First-principles data

* trigonal LiPd₂Al₃ (space group P3̄m1, #164): r²SCAN theoretical density 5.93 g/cm3, energy relative to competing phases 11 meV/atom, cohesive energy (E_coh) 4.16 eV atom⁻¹, total DOS at the Fermi energy 0.22 per eV per atom
* cubic Sc₃InO₆ (space group Ia3̄, #206): HSE06 calculated minimum vertical gap between the valence and conduction bands 4.77 eV, calculated SOC-corrected band gap 4.67 eV
* Ni2Ge2P (space group P21/m): r²SCAN theoretical density 6.73 g/cm3, energy relative to competing phases 75 meV/atom, cohesive energy (E_coh) 4.33 eV atom⁻¹, total DOS at the Fermi energy 0.28 per eV per atom
* tetragonal BeZnP₄ (space group P4₃, #78): r²SCAN B_0 82 GPa